First-principles data

| Compound | Symmetry | System | Method | Remark | Result |
|---|---|---|---|---|---|
| Li2CaGe(110) slab | Fm-3m | 6.9 Å thin film | DFT (r2SCAN) | - | density of states within about 0.2 eV of the Fermi level 0.155 states/eV per atom |
| CaMgY2 | - | (110) film, about 8 Å thick (on the ordered crystal's own axes), with Na for the outermost Ca | DFT (PBEsol) | - | density of states within about 0.2 eV of the Fermi level 1.378 states/eV per atom |
| V5Au(100) slab | Cmmm | 6.5 Å thin film | HISS | - | density of states within about 0.2 eV of the Fermi level 0.732 states/eV per atom |
| PtAu3(11-20) slab | R-3m | 8.5 Å thin film | hybrid DFT (HSE06) | doubtful | density of states within about 0.2 eV of the Fermi level 0.312 states/eV per atom |
| Ag2InSe2S(010) slab | Cc | 18.7 Å thin film | r2SCAN+D3(BJ)-ATM | - | density of states within about 0.2 eV of the Fermi level 0.630 states/eV per atom |
| EuHg3 | P63/mmc | - | DFT (r2SCAN) | not the ground state | density of states within about 0.2 eV of the Fermi level 0.640 states/eV per atom; spin polarisation near the Fermi level 24.30 %; shear modulus (Hill average) 10.42 GPa; Young's modulus (Hill average) 28.89 GPa; elastic constant C11 51.79 GPa; elastic constant C12 38.42 GPa |
| Mg3Y3IrPt2 | P-62m | (10-10) surface, 6.3 Å film | DFT (r2SCAN) | doubtful | density of states within about 0.2 eV of the Fermi level 0.639 states/eV per atom |
| Zr3Ag5 | - | (110) thin film, thickness t ≈ 7 Å | optB88-vdW | - | density of states within about 0.2 eV of the Fermi level 0.793 states/eV per atom |
| AuZn5(10-10) slab | P-62m | 12.4 Å thin film | DFT (r2SCAN) | - | density of states within about 0.2 eV of the Fermi level 0.219 states/eV per atom |
| Ca2Au2Al | - | (100) thin film, ~15 Å thick, indexed on the ordered crystal's axes | vdW-DF-C09 | - | density of states within about 0.2 eV of the Fermi level 0.514 states/eV per atom |
| Hf2CSb | R-3m | - | DFT (PBEsol) | - | density of states within about 0.2 eV of the Fermi level 0.523 states/eV per atom; mean Fermi velocity 5.431 10⁵ m/s; shear modulus (Hill average) 47.76 GPa; Young's modulus (Hill average) 129.3 GPa; elastic constant C11 205.4 GPa; elastic constant C12 119.8 GPa |
| CuSnSb2(110) slab | I-42d | 6.5 Å thin film | hybrid DFT (HSE06) | doubtful | density of states within about 0.2 eV of the Fermi level 0.509 states/eV per atom |
| V4AuAsN2 | P-6m2 | (11-20) surface, 4.5 Å film | hybrid DFT (HSE06) | - | density of states within about 0.2 eV of the Fermi level 0.516 states/eV per atom |
| Y2ZrN3(10-10) slab | P-3m1 | 8.7 Å thin film | DFT (PBEsol) | - | density of states within about 0.2 eV of the Fermi level 0.362 states/eV per atom |
| ZrTiGe(10-10) slab | P-62m | 6.1 Å thin film | DFT (r2SCAN) | - | density of states within about 0.2 eV of the Fermi level 1.420 states/eV per atom |
| Ta7Rh6(10-11) slab | R-3m | 4.4 Å thin film | DFT (PBEsol) | - | density of states within about 0.2 eV of the Fermi level 1.241 states/eV per atom |
| Sr2InSn(110) slab | Fm-3m | 5.6 Å thin film | DFT (r2SCAN) | doubtful | density of states within about 0.2 eV of the Fermi level 0.667 states/eV per atom |
| VNiGa | P63/mmc | - | WC | - | density of states within about 0.2 eV of the Fermi level 1.042 states/eV per atom |
| HfCuGe2(100) slab | P4/nmm | 3.8 Å thin film | vdW-DF-cx | - | density of states within about 0.2 eV of the Fermi level 0.449 states/eV per atom |
| Mn3Co7(101) slab | P4/mmm | 7.2 Å thin film | DFT (PBEsol) | not the ground state; doubtful | density of states within about 0.2 eV of the Fermi level 1.347 states/eV per atom; spin polarisation near the Fermi level -19.87 %; largest spin moment on one atom 3.185 μB |
| Pd4NiIn5(110) slab | P4/mmm | 4.5 Å thin film | hybrid DFT (HSE06) | - | density of states within about 0.2 eV of the Fermi level 0.417 states/eV per atom |
| La3Ir2PtSn3(10-10) slab | P-62m | 19.4 Å thin film | HSE12s | - | density of states within about 0.2 eV of the Fermi level 0.423 states/eV per atom |
| Ti3Nb2Al2 | R-3m | (0001) surface, 20.0 Å film | GAM | - | density of states within about 0.2 eV of the Fermi level 1.205 states/eV per atom |
| MoNi2Zn | - | (110) thin film, thickness ~7 Å, Cr replacing the outermost Mo atoms | DFT (r2SCAN) | - | density of states within about 0.2 eV of the Fermi level 0.681 states/eV per atom; spin polarisation near the Fermi level 27.83 %; largest spin moment on one atom 3.365 μB |